First-principles data

Within HSE06, Fe₃GeAl₂ (P4/mmm) (remark: doubtful: the cell isn't fully relaxed) is found to have a volume of 13 Å³/atom.
Within r²SCAN, CaCu intermetallic (Pm-3m) is found to have a volume of 22 Å³/atom.